HSE06-D3//r²SCAN+rVV10 predicts that InEt3 adsorbed on bare wurtzite ZnO(10-10) (coverage 0.75 per nm², reacted: split into InC4H10 (on O) and C2H5 (on Zn), 1 In-C bond opened) (remark: not checked against measurements; other products may be lower) has an energy change on reactive adsorption of the gas-phase molecule (negative if exothermic) of -2.37 eV. DFT (r2SCAN) predicts that a Zn atom (with a share of the trapped electrons; neighbours O at 2.08, 2.10, 2.14 and 2.20 Å; nearest metal Zn at 2.52 Å; 4.44 Å from the defect) at interstitial H (charge -1; as a hydroxyl; nearest metals Ga at 2.4 Å, Zn at 2.5 Å, Zn at 2.5 Å, Zn at 2.6 Å and Zn at 3.0 Å) in amorphous Ga-Zn mixed oxide with a molar Ga-to-Zn ratio of 1:2 (remark: not checked against measurements; a learned potential made the glass; it may ionize in a larger cell; metals trap two of the electrons, and in HSE06 such forms are almost never as stable as charge +1; without the cell's charged background, about 0.2 eV higher per unit of positive charge; with the core hole its sign may differ) has a Zn 1s binding energy shift in the initial-state approximation, relative to the Zn mean in the pristine film of 0.24 eV and an initial-state contribution to the Zn 1s binding energy shift, referenced to the same atom with no defect present of 0.28 eV. rev-vdW-DF2 predicts that Mo(CH3NCH2) adsorbed on Mo/Si-terminated tetragonal MoSi2(110) has a net charge of the adsorbed species by Bader analysis of -0.30 e, a ΔΦ_ads at an area of 1.25 nm² per adsorbate of -0.57 eV and a highest harmonic wavenumber of the adsorbate of 3010 cm-1. DFT (r2SCAN) predicts that wurtzite-type AlN containing Zr at 6.25% of cation sites and charge-balancing cation vacancies at 2.08% of cation sites ((0001) film at +2% biaxial strain, one quasi-random Al44Zr3N48 cell) (remark: not checked against measurements) has a unit-cell edge length a of 3.216 Å and a unit-cell edge c of 4.893 Å. transition-state theory on HSE06-D3(BJ)//r²SCAN+rVV10 gives MoOCl4 adsorbed on a full inhibitor layer of butylphosphonic acid (bound by BuPO3H2 + OH* → PC4H10O3* + H2O; 5.4 per nm²) on a-Al2O3 (7.2 OH/nm²) (1.11 nm² cell, gas at 10 Pa) (remark: not checked against measurements; one patch of a glass that a learned potential made; the reference layer relaxed to a lower form; the slab has a lower form; with estimated vibrations) a log10 θ_mol,eq (fractional, non-reactive) at 400 °C of -9.2. harmonic transition-state theory on rev-vdW-DF2 gives the surface reaction MoO2Cl2_ads → MoOCl2_ads + O_ads on Mo(321) with 10.8 × 10¹⁴ cm⁻² of preadsorbed H (1.11 nm² cell) (remark: this method missed its lab check on clean surfaces' barriers; the layer rearranges into a higher form than its reference, and a lower one may exist; may be too fast, as any rise to the separated fragments isn't counted) a log10 of the unblocked reaction probability per gas-surface encounter at 300 °C (no blocking by the layer) of 0.0. CCSD(T)//PBE0-D3(BJ) predicts that the gas-phase reaction Si(CH3)3(OC(CF3)(CHC(CF3)(O))) → Si(CH3)3(OC(CF3)(CHCO)) + CF3 (remark: not checked against measurements) has an enthalpy of reaction at 298 K of 352.3 kJ mol⁻¹. HSE06 on r²SCAN geometries gives an In atom (neighbours O at 2.05, 2.06, 2.25 and 2.47 Å; H at 1.79 Å; nearest metal In at 3.05 Å; 1.79 Å from the defect) at an O vacancy holding two H (charge 0; as two H on metals; the missing O was bonded to 4 In; nearest metals In at 1.9 Å, In at 2.4 Å, In at 2.6 Å, In at 3.5 Å and In at 3.6 Å) in amorphous indium gallium zinc oxide with an atomic ratio of In:Ga:Zn = 2:1:1 (remark: such values missed their lab check, which had only other elements; a learned potential made the glass; includes a lasting rearrangement of the glass) a ¹¹⁵In C_Q of -334 MHz and a quadrupolar asymmetry of 0.87. r²SCAN ΔSCF on r²SCAN+rVV10 geometries predicts that an O atom (bonded to O and Si of the surface) of reacted atomic O (turned into HO2 (with OH from the slab, on Si)) on (0001)-oriented crystalline SiO2 (α-quartz) with 9.7 geminal surface hydroxyls per nm² (coverage 0.70 per nm²) (remark: not checked against measurements; other products may be lower) has an initial-state component of the O 1s binding energy shift with respect to O coordinated by 2 H atoms in gaseous H2O of 1.90 eV. scalar-relativistic r²SCAN gives an isolated neutral Rh–Ta atom pair (lowest electronic state found, the interaction energy over the bare nuclei's repulsion) (remark: not checked against measurements; lacks spin-orbit coupling, which matters here) a φ(r = 1.8 Å) of -0.000105 and a φ(r = 2 Å) of -0.000194. DFT (r2SCAN) predicts that copper interstitial in amorphous Zr61Ni39 (relaxed from the largest voids, mean over sites) (remark: not checked against measurements; a learned potential made the glass; some hops end in hardly any well) has an E_sol at the saddle point of the easiest hop, referenced to bulk Cu of 0.70 eV. scalar-relativistic LDA predicts that an isolated neutral O–Mo atom pair (lowest electronic state found, relative to the separate atoms) (remark: not checked against measurements) has a pair potential V(r) at r = 0.15 Å of 10998.5 eV, a pair potential V(r) at r = 0.2 Å of 6458.1 eV, a pair potential V(r) at r = 0.25 Å of 4058.4 eV, a pair potential V(r) at r = 0.3 Å of 2650.5 eV, a pair potential V(r) at r = 0.35 Å of 1796.9 eV and a pair potential V(r) at r = 0.4 Å of 1263.1 eV. r²SCAN+rVV10//rev-vdW-DF2 gives the reaction Ti(CH3CH(CH3)O)4(g) + 4 SiHCl3(g) → TiSi2(s) + 2 SiCl4(g) + 4 CH3C(CH3)O(g) + 2 H2(g) + 4 HCl(g) (remark: this method missed its lab check, putting depositions too far uphill) an electronic reaction energy ΔEr of 9.32 eV, a reaction Gibbs energy at 200 °C with all gaseous species at partial pressures of 1 bar of 3.79 eV, a reaction Gibbs energy at 300 °C with all gaseous species at partial pressures of 1 bar of 2.80 eV and a reaction Gibbs energy at 400 °C with all gaseous species at partial pressures of 1 bar of 1.81 eV. r²SCAN+rVV10 predicts that a C atom (bonded to 3 H and Al, and to Mg of the surface) of intact adsorbed AlMe3 on pristine MgO(100) (coverage 0.71 per nm²) has a shortest C-H bond distance of 1.09 Å, a longest C–H bond of 1.10 Å, a d(C–Al) of 2.01 Å, a bond length between adsorbate C and surface Mg of 2.53 Å and a vertical distance above the highest heavy atom of the adsorbate-free surface of 2.6 Å. DFT-PBEsol predicts that tetragonal P42/nmc ZrO2 with Si substituting 6.25% of the cations (clamped to the polar phase's (001) plane at -1% biaxial strain, in its own lowest orientation, one quasi-random Zr30Si2O64 cell) (remark: not checked against measurements; the tetragonal cell is distorted, and is tetragonal only on average) has a smallest pseudocubic lattice constant of 4.988 Å, an intermediate pseudocubic lattice constant of 5.073 Å and a longest pseudocubic lattice parameter of 5.237 Å. r²SCAN+rVV10 gives the reaction Si-C + H2O → Si-OH + H-C of one molecule with one Si-C bond in hydrogenated amorphous silicon carbide (SiC:H) with 42% H (modelled as Si40C44H60) (at one 1.9 Å bond picked as typical, with the attacked Si bonded to 4 C, and the leaving C to 2 H and 2 Si at angles of 106°, 108° and 109° to the bond) (remark: barely checked against measurements; the glass is a bond-switching model; probably about 0.2 eV too low, to judge by coupled cluster on molecules) a reaction barrier measured from the free molecule and the empty glass of 2.78 eV and an activation barrier ΔE‡ referenced to the molecule's most stable precursor state at the bond of 3.07 eV.